{"compound": "CEu2O7Si", "space_group": "P-1", "method": "DFT (r2SCAN)", "shortest C–O bond length [Å]": 1.27, "shortest Si–O bond length [Å]": 1.62, "shortest Eu–O bond length [Å]": 2.31}
{"compound": "Ir6GaAl5", "space_group": "Cmmm", "method": "DFT (r2SCAN)", "shortest Ir–Al bond length [Å]": 2.59, "shortest Ir–Ga bond length [Å]": 2.60}
{"compound": "RhScY2", "space_group": "Imm2", "method": "DFT (r2SCAN)", "shortest Sc–Rh bond length [Å]": 2.63, "shortest Y–Rh bond length [Å]": 2.85}
{"compound": "LiMnS2", "space_group": "Pnnm", "method": "DFT (r2SCAN)", "shortest Mn–S bond length [Å]": 2.35, "shortest Li–S bond length [Å]": 2.53}
{"compound": "HgZnSe2", "space_group": "P-4m2", "method": "r2SCAN+rVV10", "shortest Zn–Se bond length [Å]": 2.46, "shortest Hg–Se bond length [Å]": 2.65}
{"compound": "AuIr2Zn3Zr3", "space_group": "P-62m", "method": "DFT (r2SCAN)", "shortest Au–Zn bond length [Å]": 2.62, "shortest Ir–Zn bond length [Å]": 2.69, "shortest Zr–Ir bond length [Å]": 2.79}
{"compound": "MnCmGe2O7", "space_group": "Cmme", "method": "r2SCAN+U", "shortest Ge–O bond length [Å]": 1.73, "shortest Mn–O bond length [Å]": 1.92, "d_NN(Cm–O) [Å]": 2.42}
{"compound": "Cs2CuCmBr6", "space_group": "Fm-3m", "method": "r2SCAN+rVV10", "shortest Cu–Br bond length [Å]": 2.65, "d_NN(Cm–Br) [Å]": 2.83, "shortest Cs–Br bond length [Å]": 3.88}
{"compound": "H8K2SrZn2", "space_group": "R-3m", "method": "DFT (r2SCAN)", "shortest Zn–H bond length [Å]": 1.63, "shortest Sr–H bond length [Å]": 2.55, "shortest K–H bond length [Å]": 2.63}
{"compound": "Ni6ZnSn", "space_group": "P-6m2", "method": "DFT (r2SCAN)", "nearest-neighbour spacing d(Ni–Ni) [Å]": 2.44, "shortest Ni–Zn bond length [Å]": 2.55, "shortest Ni–Sn bond length [Å]": 2.58}
{"compound": "C4H18CaCl2O8", "space_group": "C2/c", "method": "r2SCAN+rVV10", "shortest H–O bond length [Å]": 0.97, "shortest H–C bond length [Å]": 1.09, "shortest H–Cl bond length [Å]": 2.15, "shortest Ca–O bond length [Å]": 2.37}
{"compound": "I5K2U", "space_group": "Pnma", "method": "r2SCAN+U", "shortest U–I bond length [Å]": 3.20, "shortest K–I bond length [Å]": 3.60}